Sc3GeSe2 (space group Immm) (+3% uniaxial deformation along [100]) was studied in DFT-HSE06 (remark: without LO-TO splitting), where its highest-frequency Γ mode without LO–TO splitting equals 262 cm-1.